Computed values

- Mg2FeF6 [Fm-3m]: r2SCAN total magnetic moment per atom 0.49 μB/atom
- HgZnSSe [R3m]: PET-OMAD-S (machine-learned potential) B_0 58 GPa
- AuAl2 [Fm-3m], fixed PtAl2 cell: PBEsol DOS within ~0.2 eV of E_F 0.291 states/eV per atom, Fermi velocity averaged over the Fermi surface 11.04 10⁵ m/s, G_H 43.22 GPa, Young's modulus (Voigt–Reuss–Hill average) 118.1 GPa, stiffness matrix element C11 188.2 GPa, stiffness matrix element C12 127.1 GPa
- Ta3Sn [Pm-3n]: r2SCAN DOS within ~0.2 eV of E_F 1.071 states/eV per atom
- MoP [P-6m2]: PW91 DOS within ~0.2 eV of E_F 0.408 states/eV per atom, Fermi velocity averaged over the Fermi surface 5.971 10⁵ m/s
- L12 TiPd3, uniaxially strained by +0.8% along [001]: PBEsol (remark: doubtful) DOS within ~0.2 eV of E_F 0.324 states/eV per atom
- GaAlP2 [P-4m2], -2% (001) biaxial strain: r2SCAN electron effective mass m* 0.48 m0
- Hf2Si [I4/mcm], fixed Hf2Ge cell: PBEsol (ρλ)_c 10.81 10⁻¹⁶ Ω m²
- TaMo2 [I4/mmm]: PBEsol volume 16.0 Å3/atom
- Al6P5N [P31m]: PBEsol empirical-model Hv 7.449 GPa, polycrystalline P-wave velocity 8.108 km/s, polycrystalline shear wave velocity 4.442 km/s, Debye temperature derived from elastic moduli 559.5 K
- fluorite-type SrCl2 [Fm-3m], at 0.5 GPa: PBEsol Voigt-Reuss-Hill Poisson ratio ν_VRH 0.332, polycrystalline P-wave velocity 4.347 km/s, polycrystalline shear wave velocity 2.178 km/s, Debye temperature derived from elastic moduli 241.8 K [experiment: SrCl2 (fluorite, Fm-3m) at ambient pressure: Poisson's ratio = 0.328 (300 K, Hill average from single-crystal constants, resonance), longitudinal speed of sound = 4.307 km/s (300 K, Hill average from single-crystal constants, resonance), transverse speed of sound = 2.173 km/s (single crystal, 298 K, isotropic Hill average from single-crystal elastic constants, Brillouin scattering), Debye temperature = 224 K (calorimetric, from low-temperature specific heat)]
- BAl2P3 [Imm2]: PBEsol ρ 2.541 g/cc, mean nearest-neighbor separation 2.114 Å, a-axis length 3.586 Å, b 10.94 Å, c lattice constant 5.253 Å, mean distance between the boron site and the 4 closest atoms 2.033 Å